- H-covered 4H-SiC(0001) with bilayer steps, band of the Si-H stretch of SiH bonded to three C (one mode per cell) at the reacting site before the step H* + H* → H2(g) (at an atom of a step's edge and the lower terrace's nearest (C-H and Si-H); with very narrow terraces), 2.6 nm² cell: DFT (PBEsol) (remark: not checked against measurements) IR intensity per cell with the field normal to the surface 9.3 km/mol
- a-SiO2 terminated by OH at an areal density of 4.1 nm⁻², band of the rock of CH3 bonded to O (4 modes per cell) at the reacting site after the step O-H* + SiPh(OMe)3 → O-SiPh(OMe)2* + MeOH, in-plane cell area of 1.5 nm²: DFT (PBEsol) (remark: not checked against measurements; one small patch, and a learned potential made the glass; the product may have lower forms) IR intensity per cell with the field normal to the surface 14 km/mol
- H-saturated Ge(100)-2×1 (two H per dimer, one on each Ge), band of the bend of GeH bonded to three Ge (8 modes per cell) at the reacting site after the step Ge-H* + Hf(NEtMe)4 → Ge-Hf(NEtMe)3* + HNEtMe, in-plane cell area of 1.3 nm²: rev-vdW-DF2 (remark: not checked against measurements; the product may have lower forms) IR intensity per cell with the field normal to the surface 1.7 km/mol
- Si(100)-(2×1):H,NH2 (one of each per dimer, NH2 at the same end of every dimer in a row), band of the wag of NH2 bonded to Si (mixed with the Si-N stretch of NH2 bonded to Si; 4 modes per cell) at the reacting site before the step N-H* + HfCl4 → N-HfCl3* + HCl, in-plane cell area of 1.2 nm²: DFT (PBEsol) (remark: not checked against measurements; rough, from few k-points) in-plane IR intensity per cell (x + y) 820 km/mol
- clean alpha-Al2O3 (0001), band of the rock of CH3 bonded to Si (the highest in wavenumber of 3 such; 3 modes per cell) at the reacting site after the step SiMe3(NMe2) → SiMe3* + NMe2*, in-plane cell area of 1.4 nm²: r2SCAN+rVV10 (remark: not checked against measurements; the product may have lower forms) IR intensity per cell with the field normal to the surface 49 km/mol
- hydroxylated rutile SnO2(110), with 4.7 terminal OH and 4.7 bridging OH per nm², band of the bend of OH bonded to two Sn (the lower in wavenumber of 2 such; 6 modes per cell), in-plane cell area of 1.3 nm²: rev-vdW-DF2 (remark: not checked against measurements) IR intensity per cell with the field normal to the surface 100 km/mol
- clean Ru(0001), band of the C-N stretch of NH bonded to C and Ru (mixed with the bend of CH bonded to two C and Ru; one mode per cell) at the reacting site after the step aniline → NHPh* + H* (aniline dissociates at a bond to H), in-plane cell area of 1.0 nm²: DFT (PBEsol) (remark: not checked against measurements; the product may have lower forms) IR intensity per cell with the field normal to the surface 0.4 km/mol
- clean AlN(10-10), band of the N-H stretch of weakly hydrogen-bonded NH2 bonded to Al and N (one mode per cell) at the reacting site after the step N2H4(g) → N2H3* + H* (at two bonded surface atoms (bare Al and bare N)), in-plane cell area of 1.2 nm²: rev-vdW-DF2 (remark: not checked against measurements; the product may have lower forms) IR intensity per cell with the field normal to the surface 13 km/mol
- OH-covered monoclinic HfO2(-111) (2.3 terminal OH nm⁻², 2.3 bridging OH nm⁻²), band of the bend of OH bonded to two Hf (the highest in wavenumber of 5 such; one mode per cell) at the reacting site before the step O-H* + O-HfCl3* → (O)2HfCl2* + HCl (earlier: HfCl4 binds at O-H and loses Cl as HCl), in-plane cell area of 1.3 nm²: r2SCAN+rVV10 (remark: not checked against measurements) IR intensity per cell with the field normal to the surface 0.9 km/mol
- clean Si0.25Ge0.75(001)-2×1, band of the bend of SiH bonded to two Ge and Si (2 modes per cell) at the reacting site after the step GeH4(g) → GeH3* + H* (at the two atoms of one dimer (bare Si and bare Si)), in-plane cell area of 2.5 nm²: rev-vdW-DF2 (remark: not checked against measurements; the product may have lower forms) IR intensity per cell with the field normal to the surface 0.4 km/mol
- (0001) surface of β-Si3N4 bearing 6.0 OH and 6.0 NH per square nanometer, band of the bend of OH bonded to Si (mixed with the bend of NH bonded to two Si; motion of the slab's own bonds; 9 modes per cell), in-plane cell area of 1.5 nm²: r2SCAN+rVV10 (remark: not checked against measurements) IR intensity per cell with the field normal to the surface 250 km/mol